First-principles data

* bare TiN(100) modified by O replacing N (1.4 per square nanometre), recoil ejection of Ti from the surface, single MD trajectory, 8.854 eV outward normal recoil of Ti (4 Ti-N, 1 Ti-O surface bonds, depth 0.20 Å below the top atom), cell area 0.71 nm², 0 K: r2SCAN molecular dynamics kinetic energy of the Ti along the normal (at 106.56 fs) 0.75 eV, kinetic energy of the Ti along the normal (at 137.43 fs) 0.59 eV